Calculated properties

r²SCAN0 predicts that rock-salt HoN has an a-axis lattice constant of 4.839 Å. In the lab, it shows a = 4.874 Å (NaCl type).
AM05 predicts that zinc-blende AsGa has an a-axis lattice constant of 5.669 Å. Experimentally, it has a = 5.653 Å (300 K, bulk).
SCAN predicts that rutile O₂Sn has an a-axis lattice constant of 4.756 Å and a c-axis lattice parameter of 3.198 Å. Measurements on O2Sn (P42/mnm) find a = 4.736, c = 3.185 Å (rutile).
revPBE gives Te₃Y (Cmcm) (remark: it relaxed far from the starting structure) an a-axis lattice constant of 4.407 Å, a b lattice parameter of 32.165 Å and a c-axis lattice parameter of 4.331 Å.